Simulation summary

| Crystal | Space group | System | Theory | Remark | Result |
|---|---|---|---|---|---|
| ZrO2 | P42/nmc | C on O's site, in the growth that favours it most, with chemical potentials relative to the elements of 0 eV for C and -4.58 eV for O | r²SCAN with HSE06 band edges | not checked against measurements | formation energy with Fermi level at valence band top (charge +5) -12.28 eV; formation energy with Fermi level at valence band top (charge +4) -9.50 eV; formation energy with Fermi level at valence band top (charge +3) -6.15 eV; formation energy with Fermi level at valence band top (charge +2) -2.63 eV; formation energy with Fermi level at valence band top (charge +1) 0.19 eV; formation energy with Fermi level at valence band top (charge 0) 3.60 eV |
| MoBr4* on Si-terminated Mo3Si(110) | - | - | rev-vdW-DF2 | this method missed its lab check on binding energies | harmonic free energy of adsorption at 10 Pa (200 °C) -2.11 eV; harmonic free energy of adsorption at 10 Pa (300 °C) -1.81 eV; harmonic free energy of adsorption at 10 Pa (400 °C) -1.52 eV |
| CH3CH2CH3* dissociation to CH3CH2CH2* and H* on C54-phase TiSi2(131) with mixed Si/Ti termination (indexed with a < b < c) | - | - | harmonic transition-state theory on r²SCAN+rVV10//rev-vdW-DF2 | the same calculation in rev-vdW-DF2 missed its lab check on barriers; the barrier may be too low, as DFT didn't follow the whole path | log10 of the forward rate constant in s⁻¹ (200 °C) 3.7; log10 of the forward rate constant in s⁻¹ (300 °C) 5.1; log10 of the forward rate constant in s⁻¹ (400 °C) 6.1; log10 of the backward rate constant in s⁻¹ (300 °C, per site at unit coverages) 7.5; log10 of the reaction probability per collision from the gas (300 °C) -4.5 |
| amorphous mixed oxide of indium, gallium and zinc in the atomic proportions 1:3:2 | - | hydroxyl's O at interstitial H (charge +1) | r²SCAN with half a core hole | such values missed their lab check; a learned potential made the glass | centroid of the O K-edge absorption (over 528 to 548 eV, with 1 eV broadening, calibrated to ZnO's measured peak, highest of 16 sites) 540.62 eV; scatter (1σ) of the centroid of the O K-edge absorption (over 16 sites) 0.26 eV; shift of the onset of the O K-edge absorption (relative to the same atom without the defect, mean over 16 sites) 2.06 eV; shift of the onset of the O K-edge absorption (relative to the same atom without the defect, lowest of 16 sites) 1.62 eV; shift of the onset of the O K-edge absorption (relative to the same atom without the defect, highest of 16 sites) 2.50 eV; scatter (1σ) of the shift of the onset of the O K-edge absorption (over 16 sites) 0.29 eV |
| Al2O3(0001) (α phase, clean surface) | - | surface O atom (bonded to 5 Al; 2.2 Å below the adsorbate-free surface's top heavy atom; one of 2 alike) beside the adsorbed product of the step HfCl4 → HfCl3* + Cl*, coverage 0.73 per nm² | r²SCAN ΔSCF on r²SCAN+rVV10 geometries | its lab check passed, but had no case like this; the product may have lower forms | core-level O 1s binding energy (from the vacuum level of the adsorbate-free surface, calibrated to one measured line) 535.89 eV; core-level O 1s binding-energy shift (relative to the substrate's own line) 0.56 eV; initial-state part of the O 1s shift (relative to the substrate's own line) 0.62 eV; final-state (screening) part of the O 1s shift (relative to the substrate's own line) -0.06 eV |
| O at the Σ5 symmetric tilt grain boundary with [001] tilt axis and (310) GB plane in bcc Mo | - | one solute atom per 0.78 nm² | r2SCAN | this method missed its lab check | segregation energy from an interstitial site in bulk Mo (negative if bound) (most stable site) -2.18 eV |
| amorphous InGaZnO4 (cooled at 3 K/ps) | - | O atom (of a hydroxyl; neighbours Ga at 1.97 Å (which has 4 O), In at 2.19 Å (6 O); H at 0.969 Å; 0.97 Å from the defect) at interstitial H (charge -1; as a hydroxyl; nearest metals Ga at 2.4 Å, Ga at 2.5 Å, Zn at 2.5 Å, Ga at 2.8 Å and In at 2.8 Å) | r2SCAN | not checked against measurements; a learned potential made the glass; the structure isn't a minimum in HSE06; metals trap two of the electrons, and in HSE06 such forms are almost never as stable as charge +1; includes a lasting rearrangement of the glass; without the cell's charged background, about 0.2 eV higher per unit of positive charge; with the core hole its sign may differ | initial-state O 1s binding-energy shift (relative to its element's mean in the defect-free film) 0.22 eV; initial-state O 1s binding-energy shift (relative to the same atom without the defect) 0.70 eV |
| gas-phase dissociation AlH2(OEt)⁺ → AlH(OEt) + H⁺ | - | - | ωB97M-V//ωB97X-D3(BJ) | not checked against measurements | dissociation energy at 0 K 7.53 eV |
| the gas-phase reaction SiEtCl3 → SiCl3 + Et | - | - | CCSD(T)//PBE0-D3(BJ) | - | bond dissociation enthalpy at 298 K 380.5 kJ/mol |
| one H2S molecule on free-standing monolayer h-BN with a triangular nine-atom hole (six B and three N) whose 9 rim atoms each carry one H | - | - | r²SCAN+rVV10 | r2SCAN+rVV10 missed its lab check on the few such cases measured | adsorption energy (in its physisorption well, negative if bound) -0.340 eV; barrier to pass through the sheet from its physisorption well 0.33 eV |
| WC | No. 187 | interstitial ruthenium diffusion | optB86b-vdW on r²SCAN geometries | not checked against measurements | migration barrier (within the (001) plane) 0.74 eV; upper bound on the migration barrier (in all three dimensions) 3.48 eV; solution energy at the highest saddle (against bulk Ru) 11.55 eV |
| 3-layer stack of InSe in AbbA BccB CbbC stacking | - | sites lettered from the bottom, anions in capitals | r²SCAN+rVV10 | not checked against measurements | interlayer binding energy (per interface) 14.83 meV/Å²; electrostatic potential step (vacuum above minus below) -1.4 mV; out-of-plane 2D polarization (positive upward) -0.012 pC/m |
| LaScO3 (perovskite) | - | (001) film at -1% biaxial strain, space group P21/m, pseudocubic axes a ≤ b | r²SCAN+rVV10 | not checked against measurements | lattice constant a 4.001 Å; lattice constant b 4.001 Å; lattice constant c 4.077 Å; volume per formula unit 65.25 Å³; mean bond angle at the anions that join octahedra 148.8 degrees; largest deviation of a cell angle from 90° 1.0 degrees |
| monoclinic HfO2 | No. 14 | Hg_Hf, net spin 1 μB at charge -3 and 0 μB at charge -4, in a metastable form at charge -4 | HSE06 | one charge is never the lowest (negative U); one vibration describes it poorly; the host also self-traps holes; such barriers missed their lab check, and real ones can be far lower | Marcus capture barrier (hole capture at charge -4) 1.57 eV |
| gas-phase EI fragmentation BCl2I + e⁻ → [BCl2]⁺ + I + 2e⁻ | - | - | r²SCAN-D4//ωB97X-D3(BJ) | not checked against measurements | thermochemical threshold energy at 0 K 10.77 eV |
| clean Si0.5Ge0.5(001)-2×1 | - | band of the symmetric Ge-H stretch of GeH3 bonded to Si (one mode per cell) at the reacting site after the step GeH4(g) → GeH3* + H* (at the two atoms of one dimer (bare Si and bare Si)), 2.5 nm² cell | PBEsol | not checked against measurements; the product may have lower forms; rough, from few k-points | infrared intensity (per cell, summed over both in-plane directions) 76 km/mol |
| dissociation of adsorbed PFO into adsorbed PO and F on Ru(0001) | - | - | rev-vdW-DF2 | not checked against measurements | reaction energy (each species adsorbed separately) 0.20 eV |
| fluorine at the coincidence interface of rhodium (111) with silicon-terminated 3C-SiC(111) | - | one solute atom per 0.75 nm², matched at 4:3 surface cells, rotated by 30°, SiC strained by 0.7% and 0.7% | r2SCAN | not checked against measurements; an idealized interface, with no sites tried inside the SiC; the conductor would break within itself first; includes a transfer of charge that parted faces wouldn't have | free-surface segregation energy from a substitutional site in bulk Rh (negative if bound) (solute on the SiC fracture surface) -6.61 eV |
| HfCl4 adsorbate on a bare β-Si3N4(10-10) slab | - | coverage 0.76 per nm², intact | r²SCAN+rVV10 | partly dissociated, with a bond stretched by over 18%; at best metastable, as a reacted form is lower in r2SCAN+rVV10 | deformation energy of the surface 2.29 eV; deformation energy of the adsorbate 4.18 eV; interaction energy of the deformed adsorbate and surface -8.41 eV; nonlocal dispersion term of the adsorption energy -0.55 eV; zero-point energy change on adsorption 0.04 eV; highest harmonic wavenumber of the adsorbate 494 cm-1 |
| one Zn atom on free-standing graphene with a six-atom hole (one ring) whose 6 rim atoms each carry one F | - | where it lands | r²SCAN+rVV10 | this method missed its lab check | distance from the sheet's mid-plane 3.73 Å |
| helium–zinc neutral-atom pair in isolation | - | lowest electronic state found, the interaction energy over the bare nuclei's repulsion | scalar-relativistic r²SCAN | not checked against measurements | screening function (0.05 Å apart) 0.681; screening function (0.07 Å apart) 0.599; screening function (0.1 Å apart) 0.502; screening function (0.125 Å apart) 0.440; screening function (0.15 Å apart) 0.387; screening function (0.2 Å apart) 0.298 |
| gaseous Si(NHiPr)(OMe)3 | - | - | PBE0-D3(BJ) | - | Si-N distance (centre to ligand) 1.693 Å; Si-O distance (centre to ligand) 1.634 Å; intrinsic atomic orbital charge on the central Si 1.75 e; Bader charge on the central Si 3.24 e |
| Sc-doped tetragonal (P42/nmc) Hf0.5Zr0.5O2 with Sc on 12.5% of cation sites and compensating vacancies on 3.12% of O sites | - | clamped to the polar phase's (001) plane at 0% biaxial strain, in its own lowest orientation, one quasi-random Hf14Zr14Sc4O62 cell | r²SCAN+rVV10 | not checked against measurements | shortest edge of the pseudocubic cell 5.044 Å; middle edge of the pseudocubic cell 5.055 Å; longest edge of the pseudocubic cell 5.216 Å |
| manganese–bromine neutral-atom pair in isolation | - | lowest electronic state found, relative to the separate atoms | scalar-relativistic CCSD(T) | not checked against measurements; less sure, as one determinant describes the pair poorly | interaction energy (1 Å apart) 112.4 eV; interaction energy (1.6 Å apart) 6.165 eV; interaction energy (1.8 Å apart) 0.841 eV |
| amorphous oxide of Ga and Zn in the atomic ratio 5:1 | - | Zn atom (bonded to 4 O; to 5 O without the defect; 3.94 Å from the defect) at an O vacancy (charge 0; the missing O was bonded to 3 Ga; nearest metals Ga at 1.5 Å, Ga at 1.6 Å, Ga at 2.2 Å, Ga at 3.4 Å and Ga at 3.7 Å) | r2SCAN | not checked against measurements; a learned potential made the glass; with the core hole its sign may differ | initial-state Zn 1s binding-energy shift (relative to its element's mean in the defect-free film) 0.09 eV; initial-state Zn 1s binding-energy shift (relative to the same atom without the defect) 0.16 eV |
| atomic iridium on the Ir(111) surface precovered with iodine at 5.8 atoms/nm² | - | 1.03 nm² cell | rev-vdW-DF2 | this method missed its lab check on clean surfaces | formation energy (against Ir(s)) 0.82 eV; change in adsorption energy from the clean surface (positive if weaker) -1.01 eV |
| Si–O bond cleavage in SiF3-OSi(OH)3 (SiO2 cluster model) by OH⁻ and N(CH3)4⁺ in aqueous solution | - | 3 further explicit waters, etchant at 1 mol/L, its parts already together, associative path | PBE0-D3(BJ)/SMD//B3LYP-D4 | this method missed its lab check | Gibbs energy of the third intermediate relative to the separated reactants (adduct, 25 °C) -32.6 kJ/mol; Gibbs energy of the product complex relative to the separated reactants (25 °C) -83.4 kJ/mol |
| rubidium–cadmium neutral-atom pair in isolation | - | lowest electronic state found, relative to the separate atoms | scalar-relativistic Hartree-Fock | not checked against measurements | interaction energy (3.5 Å apart) 0.255 eV |
| heavily magnesium-doped ZnO (P63mc, 2.78% of the zinc replaced, 1.2×10²¹ dopant atoms/cm³) | - | periodic array of neutral dopants, at the undoped r2SCAN lattice, no spin-orbit coupling | LAK on r²SCAN geometries | not checked against measurements | shift of the valence band edge on doping (aligned at the host's cores) -0.026 eV; spectral weight kept by the valence band edge 97 %; share of the valence band edge on Mg 0.0 %; shift of the conduction band edge on doping (aligned at the host's cores) 0.037 eV; spectral weight kept by the conduction band edge 100 %; share of the conduction band edge on Mg 0.6 % |
| Pca2_1 ZrO2:Y with 6.25% Y on the cation sublattice and 1.56% compensating plus 3.12% uncompensated V_O on the O sublattice | - | stress-free, one quasi-random Zr30Y2O61 cell, single domain, axis 1 the long one and 3 along the polarization as counted from fluorite | r2SCAN | not checked against measurements | piezoelectric constant e33 -1.50 C/m²; piezoelectric constant e31 -1.22 C/m²; piezoelectric constant e32 -1.52 C/m²; piezoelectric constant e15 -0.16 C/m²; piezoelectric constant e24 0.72 C/m² |
| titanium–bismuth neutral-atom pair in isolation | - | lowest electronic state found, classical scattering by the repulsive part of the potential, by centre-of-mass energy | scalar-relativistic r²SCAN | not checked against measurements | momentum-transfer cross section (at 100 eV) 5.07 Å²; momentum-transfer cross section (at 300 eV) 3.10 Å²; momentum-transfer cross section (at 1000 eV) 1.65 Å²; momentum-transfer cross section (at 3000 eV) 0.877 Å² |
| aqueous [Co(CH2N5)(H2O)5]²⁺ | - | octahedral, quintet, ligand bound by 1 ring N; ligand, in any protonation state: 5-aminotetrazolate | B3LYP-D4/C-PCM with no outer waters | a ligand is largely a radical, so the oxidation state is only formal | highest harmonic wavenumber 3826 cm-1 |